Crystal; Space group; System; Functional; Remark; Result
EuF3; P63/m; -; HSE06 hybrid DFT; -; maximum atom-resolved spin moment 5.874 μ_B
tetragonal Pu3Sn; P4mm; +1.5% (100) biaxial strain; HSE06 hybrid DFT; doubtful: the result may have an error that comes from the set-up or the analysis; maximum atom-resolved spin moment 5.244 μ_B
tetragonal CuMn2InS4; I-42m; -; MS-PBEl; -; maximum atom-resolved spin moment 4.312 μ_B
hexagonal TlCoCl3; P6_3/mmc; up-down-up-down spin configuration; AM05; -; "maximum atom-resolved spin moment 2.275 μ_B; ΔE with respect to the parallel-spin start 120.0 meV per Co atom"